Q: What does r2SCAN+D3(BJ) give for AlScTe3 (space group Cmc21)?
A: The ΔHf is -0.99 eV/atom.

Task: estimate the DFT-LDA result for GaLiPtZr (space group F-43m).
Answer: ΔHf -0.90 eV/atom